Simulation summary

According to r2SCAN+rVV10, Li4UO5 (I4/m, no. 87) (remark: without LO-TO splitting) has a highest zone-center phonon frequency of 719 cm-1. At the r²SCAN level, Pt2Si (I4/mmm) shows a density of 14.99 g/cm³, a cohesive energy of 6.11 eV/atom and a states at Fermi level of 0.23 per eV per atom. As measured, it has a density of 16.268 g/cm³ (X-ray). According to G0W0@r2SCAN, cristobalite-like GeSe2 (I-42d, no. 122) has a least direct gap by G0W0 from r2SCAN of 3.02 eV and an excess of the least direct gap over the band gap by G0W0 from r2SCAN of 0.24 eV. Experiment gives GeSe2 (P21/c) a band gap of 2.5 eV (crystalline). At the PBEsol level, LiGe (P4/mmm, no. 123) shows a density of 4.33 g/cm³ and a states at Fermi level of 0.28 per eV per atom. Experimentally, LiGe (I41/a) has a density of 3.75 g/cm³.